First-principles data

tetragonal double perovskite Sr2GaSbO6, (100) facet, slab thickness = 8.3 Å | r2SCAN+D3(BJ) | electron affinity 4.49 eV
Si2SeS3 in Cm | PBE+D3(BJ) | mean distance from Se to its 2 nearest neighbours 2.282 Å | mean distance from S to its 2 nearest neighbours 2.146 Å
Mo3Se2S4, isolated sheet | r2SCAN+rVV10 | ionization potential 5.94 eV
zinc-blende ZnS in F-43m, P substituting for S, 6.25% P | GGA-PBE | lattice constant a 5.442 Å | mean distance from the doped site to its 4 nearest neighbours 2.317 Å | change in volume per atom 0.110 %
In3GaAl2Sb6 in Cm, no. 8, Cd_In (site 2 of 3), x_Cd = 11.1% | GGA-PBEsol | lattice constant a 14.89 Å | lattice constant b 4.475 Å | lattice constant c 12.61 Å | mean distance from the doped site to its 4 nearest neighbours 2.758 Å | change in volume per atom -0.498 %
NiRhCuAl in Pmm2, no. 25, (110) facet, slab thickness = 6.4 Å | r²SCAN | density of states within about 0.2 eV of the Fermi level 0.784 states/eV per atom
Al3GaSbAs3 in R3m, no. 160 | r²SCAN | mean electron effective mass 0.15 electron masses
GaAl2N3 in P3m1, no. 156, Sn_Ga, 1 in every 4 substituted | r²SCAN (remark: doubtful: it includes the strain energy of another functional's geometry) | substitution energy 3.81 eV